First-principles data

Task: estimate the r2SCAN+U result for rhombohedral Ba<sub>2</sub>FeRuO<sub>6</sub> in R-3m, #166.
Answer: computed smallest direct band-gap energy E<sub>g</sub>,dir 1.25 eV

Q: What does HSE give for PbHfF6 in R-3m?
A: The computed smallest direct band-gap energy E<sub>g</sub>,dir is 7.23 eV, the crystallographic density D<sub>x</sub> is 7.01 g/cc and the energy above the lowest-energy combination of other phases is 80 meV/atom.

Task: estimate the HSE result for triclinic Na<sub>2</sub>CuAuBr<sub>6</sub> in P1, #1.
Answer: computed smallest direct band-gap energy E<sub>g</sub>,dir 0.72 eV

Q: What does r2SCAN+rVV10 give for rhombohedral Rb<sub>3</sub>Ru<sub>2</sub>F<sub>9</sub> in R3m, #160?
A: The computed smallest direct band-gap energy E<sub>g</sub>,dir is 1.04 eV.

Q: What does HSE give for RbLa3O4F2 in P-3m1?
A: The computed smallest direct band-gap energy E<sub>g</sub>,dir is 5.06 eV.

Q: What does HSEsol give for cubic LiMoO<sub>2</sub> in F-43m, #216?
A: The computed smallest direct band-gap energy E<sub>g</sub>,dir is 3.02 eV, the crystallographic density D<sub>x</sub> is 6.40 g/cc and the energy above the lowest-energy combination of other phases is 47 meV/atom.

Q: What does HSE give for monoclinic Na<sub>2</sub>CdO<sub>2</sub> in P2<sub>1</sub>/c, #14?
A: The computed smallest direct band-gap energy E<sub>g</sub>,dir is 2.24 eV, the crystallographic density D<sub>x</sub> is 4.39 g/cc and the energy above the lowest-energy combination of other phases is 6 meV/atom.

Task: estimate the HSE result for trigonal KLiCu<sub>2</sub>Te<sub>2</sub> in P-3m1, #164.
Answer: computed smallest direct band-gap energy E<sub>g</sub>,dir 1.90 eV